Formula, Symmetry, Method, Enthalpy of mixing ΔH_mix from the Cm end members Ge₂Sb₂Se₅ and Ge₂Bi₂Se₅ [meV per atom]
Ge₂BiSbSe₅, "Cm, monoclinic", PET-OMat-S (machine-learned potential), 0.836
Ge₄BiSb₃Se₁₀, "Pm, monoclinic", DFT-PBEsol, 1.453